Q: What does HSE06 on r²SCAN+rVV10 geometries give for a bilayer of GaSe-type GaInS2 (S-In-Ga-S from the bottom) on PtSe2 in AbC AccA stacking (sites lettered from the bottom, anions in capitals, strained to a common lattice) (remark: not checked against measurements)?
A: The calculated band gap is 1.9 eV.

Q: What does r²SCAN+rVV10 give for an N atom (bonded to 2 C and Hf) of intact adsorbed HfCp(NMe2)3 on bare Cu2O(111) (coverage 0.81 per nm²) (remark: another termination may be more stable; the surface is metastable, as it has a lower form; partly dissociated, with a bond stretched by over 18%)?
A: The bond length d(N-C) is 1.45 Å, the bond length d(N-Hf) is 2.05 Å and the z − z(top heavy atom of the adsorbate-free surface) is 2.9 Å.

Task: estimate the r²SCAN on HSE06 geometries result for Ca on Hf's site next to interstitial H in monoclinic HfO2 (space group P21/c) (charge 0, spin 1/2, about C1 symmetry, nucleus: O with 3 Hf at 2.10 to 2.15 Å and 1 O at 2.31 Å, 2.31 Å from the atom with the most spin) (remark: this charge is never the stable one).
Answer: nuclear quadrupole coupling constant of ¹⁷O -5.20 MHz and spin density integrated over the atom's Voronoi cell 0.334 electrons

Q: What does PBEsol on HSE06 geometries give for Ta_{Ga} in GaN (gallium nitride) (charge +1, spin 1/2, about Cs symmetry, nucleus: Ta with 4 N at 1.98 to 2.05 Å, part of the defect and with the most spin) (remark: transition-metal guests' couplings missed their lab check; much of the isotropic part may be the PAW potential's error; the PAW potential made test molecules' isotropic parts too large; the orbital term is left out, and may be large; the isotropic part lacks core polarization)?
A: The isotropic hyperfine coupling constant of ¹⁸¹Ta is -125 MHz.

Q: What does LDA give for perovskite SrZrO3 with 1 Mg for Zr and 2 La for Sr in 8 formula units (lowest arrangement found, stress-free, space group P1, pseudocubic axes a ≤ b ≤ c) (remark: not checked against measurements)?
A: The cell length a is 4.035 Å, the unit cell parameter b is 4.043 Å, the c-axis length is 4.044 Å, the V/Z is 65.97 Å3, the average bond angle at anions shared by neighboring octahedra is 152.7 deg and the max(abs(α − 90°), abs(β − 90°), abs(γ − 90°)) is 0.8 deg.

Task: estimate the r2SCAN result for an extra Zr atom in amorphous W50Si20N30 (relaxed from the largest voids, mean over sites) (remark: this method missed its lab check; a learned potential made the glass; single hops understate the barrier to diffusion).
Answer: minimum migration energy for one hop 2.21 eV and saddle-point energy of the lowest-barrier hop relative to bulk Zr 0.94 eV

Task: estimate the LAK ΔSCF on r²SCAN geometries result for a Zn atom (with a share of the trapped electrons; neighbours O at 1.91, 2.00 and 2.12 Å; nearest metal Zn at 2.48 Å; 3.45 Å from the defect) at interstitial H (charge -1; as a hydroxyl; nearest metals Zn at 2.4 Å, Ga at 2.4 Å, Zn at 2.5 Å, Zn at 2.6 Å and Ga at 2.6 Å) in a-InGaZnO (In:Ga:Zn = 1:3:6) (remark: not checked against measurements; a learned potential made the glass; metals trap two of the electrons, and in HSE06 such forms are almost never as stable as charge +1; includes a lasting rearrangement of the glass; without the cell's charged background, about 0.2 eV higher per unit of positive charge).
Answer: Zn 2p chemical shift in binding energy, referenced to the average of all Zn sites in the defect-free film 0.17 eV

Task: estimate the transition-state theory on ωB97M-V//r²SCAN+rVV10 result for the ligand transfer Cl* + Al(CH3)3 → CH3* + AlCl(CH3)2, which hands CH3 to a top La atom (originally bonded to 8 Cl) on LaCl3(10-10) surface (1.96 nm^2 surface supercell) (remark: r2SCAN+rVV10 missed its lab check on barriers; a lower path may exist; the products lie above the transition state).
Answer: log10 of the gas-surface reaction rate per open site in s⁻¹ at 1 Torr and 150 °C, gas phase as the initial state -7.7, log10 of the gas-surface reaction rate per open site in s⁻¹ at 1 Torr and 250 °C, gas phase as the initial state -6.4, log10 of the gas-surface reaction rate per open site in s⁻¹ at 1 Torr and 350 °C, gas phase as the initial state -5.5, log10 of the rate constant (s⁻¹) from the adsorbed state at 150 °C -6.0, log10 of the rate constant (s⁻¹) from the adsorbed state at 250 °C -2.6 and log10 of the rate constant (s⁻¹) from the adsorbed state at 350 °C -0.2

Task: estimate the TASK on r²SCAN geometries result for cubic BN (F-43m) containing 2.7×10²¹ cm⁻³ substitutional Zn on B sites (3.12% site fraction) (periodic charge-neutral doping, pristine r2SCAN lattice constants, SOC not included) (remark: not checked against measurements; its carriers are neither clearly free nor bound).
Answer: mag. moment/dopant 0.90 Bohr magnetons, magnetisation projected onto the Zn atom 0.11 Bohr magnetons and spin magnetic moment on the atoms coordinating Zn 0.36 Bohr magnetons

Q: What does PBEsol (partly with r²SCAN force constants) + T-matrix give for Ag_{Al} in corundum (aluminum oxide) (charge state -2, Ag relaxed off-center) (remark: not checked against measurements; the defect's scattering is probably a little low; a charged defect's resonance can depend on the cell's size)?
A: The frequency of the lowest phonon-scattering resonance, sharp or broad, determined from scattering phase shifts is 2.5 THz.

Q: What does r²SCAN with half a core hole give for an O atom (neighbours In at 2.05 Å (which has 5 O), In at 2.09 Å (6 O), In at 2.10 Å (4 O); 2.18 Å from the defect) at an O vacancy (charge +2; the missing O was bonded to 4 In; nearest metals In at 2.2 Å, In at 2.4 Å, In at 2.7 Å, In at 2.8 Å and In at 3.5 Å) in a-InGaZnO (In:Ga:Zn = 10:1:1) (smeared by 1 eV, energy axis anchored to the peak position measured for ZnO) (remark: such values missed their lab check; a learned potential made the glass)?
A: The X-ray absorption onset E_onset at the O K edge (0.25 Mb criterion) is 530.72 eV, the absorption-weighted mean photon energy ⟨E⟩ at the O K edge from 528 to 548 eV is 538.74 eV, the energy position of peak 1 of 4 in the O K-edge X-ray absorption near-edge structure is 532.4 eV, the hν at the 2nd of 4 O K-edge absorption maxima is 538.8 eV, the photon energy at the 3rd of 4 O K-edge absorption maxima is 543.6 eV and the energy of the 4th of 4 peaks in the oxygen K-edge X-ray absorption spectrum is 546.6 eV.

Task: estimate the r2SCAN result for Al on Si's site next to vanadium (V, which isn't a vacancy) on Si's site in 4H-SiC (space group P63mc) (in its lowest form at each charge) (remark: not checked against measurements).
Answer: relaxation volume in charge state 0 5.5 Å3, slope of the defect formation energy versus biaxial strain in the (001) plane (tensile positive) for charge state 0 -179 meV/%, strain derivative of the defect formation energy for uniaxial stress along [100] (tensile strain positive), charge state 0, minimum over defect orientations -77 meV/% and dE_f/dε for uniaxial stress ∥ [100] (ε > 0 in tension, q = 0, max. over orientations) -69 meV/%

Task: estimate the LAK on r²SCAN geometries result for an In atom (bonded to 5 O at 2.06 to 2.25 Å) in a-InZnO (In:Zn = 1:3) (defect-free quenched configuration #7) (remark: such values missed their lab check, which had only other elements; a learned potential made the glass; the sign means little, as η is near 1).
Answer: C_Q(¹¹⁵In) -104 MHz

Task: estimate the r2SCAN result for an O atom (bonded to 2 In and 1 Zn; to 2 In and 2 Zn without the defect; 2.79 Å from the defect) at an O vacancy with one H 4.0 Å away (charge -1; as H on metal; the missing O was bonded to 2 In and 2 Zn; the metals nearest to the vacant site are In at 1.3 Å, In at 1.7 Å, In at 2.8 Å, Zn at 3.8 Å and Ga at 3.8 Å) in a-InGaZnO (In:Ga:Zn = 3:1:2) (remark: such values missed their lab check; a learned potential made the glass; metals trap two of the electrons, and in HSE06 such forms are almost never as stable as charge +1).
Answer: C_Q(¹⁷O) 5.26 MHz and quadrupolar asymmetry parameter ηQ 0.52

Task: estimate the LAK on r²SCAN geometries result for a Zn atom (bonded to 4 O at 1.91 to 2.01 Å) in a-GaZnO (Ga:Zn = 1:2) (defect-free quenched configuration #3) (remark: such values missed their lab check; a learned potential made the glass).
Answer: ⁶⁷Zn quadrupolar coupling constant C_Q 13.3 MHz

Task: estimate the r2SCAN result for an O atom (of a hydroxyl; neighbours Zn at 1.98 Å (which has 4 O), In at 2.21 Å (3 O); H at 0.980 Å; 0.98 Å from the defect) at interstitial H (charge -1; as a hydroxyl; nearest metals Zn at 2.4 Å, In at 2.5 Å, Zn at 2.6 Å, In at 2.8 Å and In at 3.1 Å) in a-InZnO (In:Zn = 2:1) (remark: such values missed their lab check; a learned potential made the glass; metals trap two of the electrons, and in HSE06 such forms are almost never as stable as charge +1; includes a lasting rearrangement of the glass).
Answer: C_Q(¹⁷O) -5.46 MHz and quadrupolar asymmetry parameter ηQ 0.75

Q: What does r²SCAN ΔSCF on r²SCAN+rVV10 geometries give for a surface N atom (bonded to 2 H and Al, and to Si of the adsorbate; donating an H bond to N; 0.2 Å above the adsorbate-free surface's top heavy atom; one of 2 alike) beside intact adsorbed SiH2Cl2 on AlN(10-10) surface with every topmost Al capped by one NH2 and every topmost N by one H (adsorption density 1.08 nm⁻²) (remark: its lab check passed, but had no case like this; partly dissociated, with a bond stretched by over 18%)?
A: The N 1s BE (vs. E_vac of the adsorbate-free surface, one-point calibration to experiment) is 403.02 eV, the N 1s core-level shift with respect to the substrate line is 2.15 eV, the N 1s XPS shift due to initial-state effects, measured from the substrate's own peak is 1.13 eV and the final-state contribution to the N 1s core-level shift relative to the substrate peak is 1.02 eV.

Q: What does DD-RSH-CAM give for Na on Sc's site in cubic Sc2O3 (space group Ia-3) (on the 8a site with 6 O neighbours at a mean 2.12 Å) (remark: this charge state isn't settled)?
A: The nearest-neighbor Na-O distance (charge state +4) is 2.10 Å and the displacement of Na from the lattice site in charge state +4 is 0.77 Å.

Q: What does rev-vdW-DF2 on r²SCAN+rVV10 geometries give for the reaction W-O + H2 → W-H + H-O of one molecule with one W-O bond in amorphous WO3 (at one 1.69 Å bond picked as typical, with the attacked W bonded to 5 O, and the leaving O to 1 W) (remark: not checked against measurements; a learned potential made the glass; its cells are open ones, with large voids; the search is unsure in glasses with a metal)?
A: The energy of the unreacted molecule adjacent to the bond vs. the isolated molecule and guest-free glass is -0.05 eV.

Q: What does r2SCAN give for the F-43m phase of BP with S-for-P substitution at 3.12% of the P positions (doping level 1.3×10²¹ cm⁻³) (neutral dopants in a periodic supercell, undoped r2SCAN lattice parameters, without SOC) (remark: the same calculation in HSE06 missed its lab check)?
A: The calculated electron-induced band gap change in the pristine host (jellium model, equal carrier density) is -0.010 eV, the conductivity effective mass of the undoped host with an equal electron concentration in jellium is 0.413 mₑ and the unscreened ħω_p (undoped host, same electron count, jellium background) is 2.11 eV.

Q: What does one-shot HSE06 on r²SCAN+rVV10 orbitals and geometries give for a free-standing (001) film of 6 cation layers cut from polar orthorhombic (Pca21) ZrO2 (polar axis c, 1×2 cell, with 2 × (OH⁻ added on the positive face and H⁺ added on the negative face), doped with 1 Ce for Zr per 53 Å² cell, dopants in the outermost cation layer at the polarization's negative face) (remark: not checked against measurements)?
A: The E_sol per Ce (fluorite CeO2 → monoclinic ZrO2) is -0.300 eV per Ce.

Q: What does RPBE//rev-vdW-DF2 give for CH3C(CH)OH adsorbed on the Ir (100) facet (remark: the same calculation in rev-vdW-DF2 missed its lab check)?
A: The reaction energy to form it from the gases CH4, H2O and H2 is 3.39 eV.

Task: estimate the HSE06 result for the Al_{Sn}–Al_{Sn} pair in rutile tin dioxide (charge 0, spin 1, about C1 symmetry, nucleus: Al with 6 O at 1.87 to 2.17 Å, part of the defect, 2.17 Å from the atom with the most spin) (remark: the isotropic part lacks core polarization).
Answer: a_iso(²⁷Al) -5.51 MHz and ²⁷Al dipolar hyperfine coupling b (A∥ = a_iso + 2b) 0.51 MHz

Q: What does DD-PBE0 on HSE06 geometries give for Cl on O's site next to interstitial H in monoclinic ZrO2 (space group P21/c) (charge -1, spin 1/2, on the O site with 3 Zr at a mean 2.09 Å, about C1 symmetry, nucleus: Zr with 6 O at 2.04 to 2.38 Å, 1 H at 2.11 Å and 1 Cl at 2.73 Å, 3.56 Å from the atom with the most spin)?
A: The spin density integrated over the atom's Voronoi cell is 0.022 electrons.